Calculated properties

Compound & Functional & Remark & Result \\
\hline
1L-WSe2 supported on W (100) & r²SCAN+rVV10 & - & unrelaxed work of separation 1.656 J/m²; spacing 2.39 Å; work function of the contact 4.208 eV; change of vacuum level on adding the sheet -0.087 eV \\
Ag/W & r²SCAN & - & interface energy 2.114 J/m²; work of separation 2.344 J/m² \\
1L-MoSSe (Se side down) supported on Ni (100) & r²SCAN+rVV10 with HSE06 band edges & this method failed a lab check: a barrier's change between two contacts, against spectra & electron barrier 0.936 eV; hole barrier 1.011 eV \\
hexagonal BN (0001)/trigonal CaSb2O6 (11-20) & r²SCAN+rVV10 & - & work of separation 0.30 J/m²; shortest distance across 2.79 Å; interface dipole -0.20 eV \\